Calculated properties

Calculations on MgTi3Ir2NiIn2 (Amm2, no. 38) with DFT-HSE06 yield a formation energy of -0.55 eV/atom. Calculations on Pb3SeSTe (C2/c, no. 15) with DFT-r2SCAN yield a formation energy of -0.59 eV/atom. With TPSS, we obtain for SnPtS3Te (P3m1, no. 156) (remark: doubtful: it includes the strain energy of another functional's geometry) a formation energy of -0.19 eV/atom. Calculations on Au2AgZn (P4/mmm, no. 123) with SevenNet-l3i5 (machine-learned potential) yield a formation energy of -0.17 eV/atom.